Calculated properties

At the r2SCAN meta-GGA level, Mg2Co3Zn (space group R-3m) shows a permittivity at 633 nm (ε1) of -6.3 and a permittivity at 633 nm (ε2) of 18. According to r2SCAN meta-GGA, Sr2Pt4Al5 (space group Fmmm) has a nearest neighbours (Pt–Al) of 2.42 Å and a nearest neighbours (Sr–Pt) of 3.37 Å. According to HSE06 hybrid DFT, Ce3Pr2NdN6 (space group C2/m) (remark: 4f levels left out) has a theoretical band gap of 0.00 eV. According to r²SCAN+U, Ca2V(PO4)(P2O7) (space group P21/c) has a gap slope with pressure of -0.1 meV/GPa, a theoretical gap slope with log volume of 0.00 eV, a theoretical least direct gap slope with log volume of 0.00 eV, a log moment slope with log volume of 0.06 and a hydrostatic bulk modulus of 83.4 GPa.